Calculated properties

4H-silicon carbide, B atom occupying a Si lattice site next to a Mg atom occupying a Si lattice site, 4H polytype, charge -2, spin 1/2, on the quasi-cubic site of Si and the quasi-cubic site of Si, about C1 symmetry, nucleus: Si with 4 C at 1.87 to 1.90 Å, 4.36 Å from the atom with the most spin
functional: HSE06 hybrid DFT
remark: the isotropic part lacks core polarization
²⁹Si HFC Axx (principal value of smallest magnitude): -9.25 MHz
²⁹Si principal hyperfine coupling constant (intermediate in magnitude): -9.69 MHz
largest-magnitude principal value of the ²⁹Si hyperfine tensor: -17.1 MHz